Calculated properties

According to DFT (r2SCAN), a two-dimensional crystal of aluminium monoselenide (AlSe) (isotropic in-plane strain of +2%) (remark: without LO-TO splitting) has a highest zone-center phonon frequency of 452 cm⁻¹.
According to MACE-MPA-0 (machine-learned potential), Pb3S2Br2 (space group C2/m) (remark: without LO-TO splitting) has a highest zone-center phonon frequency of 209 cm⁻¹.
At the rVV10 level, C₁₆H₈N₂ (space group P1̄, No. 2) (3 GPa) (remark: without LO-TO splitting) shows a highest zone-center phonon frequency of 3156 cm⁻¹.
According to MACE-MPA-0 (machine-learned potential), Co₄Ga₃Sn (space group R3̄m, No. 166) (remark: without LO-TO splitting) has a highest zone-center phonon frequency of 220 cm⁻¹.
According to SevenNet-0 (machine-learned potential), YCr4C4 (space group I4/m) (remark: without LO-TO splitting) has a highest zone-center phonon frequency of 659 cm⁻¹.
At the MACE-MPA-0 (machine-learned potential) level, Mn₄Fe₈NiPd (space group C2, No. 5) (remark: without LO-TO splitting) shows a highest zone-center phonon frequency of 246 cm⁻¹.
At the hybrid DFT (HSE06) level, SrMgAl3 (space group I-4m2) (remark: without LO-TO splitting) shows a highest zone-center phonon frequency of 354 cm⁻¹.
At the DFT (PBEsol) level, AgCd5 (space group I4/mcm) (remark: without LO-TO splitting) shows a highest zone-center phonon frequency of 202 cm⁻¹.
According to EAM (force field), Pd₆Au₅Ag (space group P2/m, No. 10) (remark: without LO-TO splitting) has a highest zone-center phonon frequency of 180 cm⁻¹.
At the PET-OMAD-S (machine-learned potential) level, NbTa₂Ge₂Si₄ (space group Fmm2, No. 42) (remark: without LO-TO splitting) shows a highest zone-center phonon frequency of 317 cm⁻¹.
According to DFT (PBEsol), Sr₅PbS₆ (space group P3̄1m, No. 162) (remark: without LO-TO splitting) has a highest zone-center phonon frequency of 246 cm⁻¹.
According to MACE-MPA-0 (machine-learned potential), Sc₂Ni₉Ga (space group P4/mmm, No. 123) (remark: without LO-TO splitting) has a highest zone-center phonon frequency of 255 cm⁻¹.
At the PET-OMat-S (machine-learned potential) level, NbCu₂Al (space group Fm3̄m, No. 225) (remark: without LO-TO splitting) shows a highest zone-center phonon frequency of 259 cm⁻¹.
According to MACE-MPA-0 (machine-learned potential), Mn₈C (space group Fm3̄m, No. 225) (remark: without LO-TO splitting) has a highest zone-center phonon frequency of 577 cm⁻¹.
At the DFT (PBEsol) level, ZrNi₂Sb₂ (space group I4/mmm, No. 139) (remark: without LO-TO splitting) shows a highest zone-center phonon frequency of 237 cm⁻¹.
At the DFT (PBEsol) level, Ba₄Ta₂O₉ (space group P6₃/m, No. 176) (-1.2% uniaxial deformation along [11̄00]) (remark: without LO-TO splitting) shows a highest zone-center phonon frequency of 792 cm⁻¹.
At the DFT (PBEsol) level, caesium hydride (CsH) (space group Pm3̄m, No. 221) (+3% (111) biaxial strain) (remark: without LO-TO splitting) shows a highest zone-center phonon frequency of 411 cm⁻¹.
According to PET-OMAD-S (machine-learned potential), Ta₄Mo₃ (space group I4mm, No. 107) (remark: without LO-TO splitting) has a highest zone-center phonon frequency of 253 cm⁻¹.
At the PET-OMat-S (machine-learned potential) level, RuZrTaN₂ (space group R3m, No. 160) (remark: without LO-TO splitting) shows a highest zone-center phonon frequency of 575 cm⁻¹.
At the DFT (PBEsol) level, Au₈InSn₂ (space group C2/m, No. 12) (remark: without LO-TO splitting) shows a highest zone-center phonon frequency of 138 cm⁻¹.
According to PET-OMat-S (machine-learned potential), BaMgAg₂V₂O₈ (space group P3̄, No. 147) (remark: without LO-TO splitting) has a highest zone-center phonon frequency of 839 cm⁻¹.
At the DFT (r2SCAN) level, CrFe₂Rh (space group I4/mmm, No. 139) (remark: doubtful; without LO-TO splitting) shows a highest zone-center phonon frequency of 269 cm⁻¹.
According to DFT (PBEsol), TaW2Ti4Cr2 (space group C2/m) (remark: without LO-TO splitting) has a highest zone-center phonon frequency of 275 cm⁻¹.
At the MACE-MPA-0 (machine-learned potential) level, WIr₂Co (space group Cmcm, No. 63) (remark: without LO-TO splitting) shows a highest zone-center phonon frequency of 240 cm⁻¹.
According to PET-OMat-S (machine-learned potential), CoAg₂Cu₂Al₅ (space group Cm, No. 8) (remark: without LO-TO splitting) has a highest zone-center phonon frequency of 360 cm⁻¹.
According to DFT (PBEsol), CdMg₃S₃Te (space group R3m, No. 160) (remark: without LO-TO splitting) has a highest zone-center phonon frequency of 321 cm⁻¹.
At the SevenNet-l3i5 (machine-learned potential) level, Zn₅HgSe₃Te₃ (space group P3m1, No. 156) (remark: without LO-TO splitting) shows a highest zone-center phonon frequency of 196 cm⁻¹.
At the DFT (r2SCAN) level, URuSb₂ (space group P4/nmm, No. 129) (remark: doubtful; without LO-TO splitting) shows a highest zone-center phonon frequency of 219 cm⁻¹.
According to SevenNet-0 (machine-learned potential), Hf₄NbC₃N₂ (space group R3̄m, No. 166) (remark: without LO-TO splitting) has a highest zone-center phonon frequency of 609 cm⁻¹.
At the r2SCAN+D3(BJ) level, C₄F₁₂O₅Sb₂ (space group C2/c, No. 15) (2 GPa) (remark: without LO-TO splitting) shows a highest zone-center phonon frequency of 1664 cm⁻¹.
At the DFT (PBEsol) level, TaVO₄ (space group Pmc2₁, No. 26) (remark: without LO-TO splitting) shows a highest zone-center phonon frequency of 712 cm⁻¹.
At the PET-OMat-S (machine-learned potential) level, TaPd₃ (space group Pmmn, No. 59) (remark: without LO-TO splitting) shows a highest zone-center phonon frequency of 219 cm⁻¹.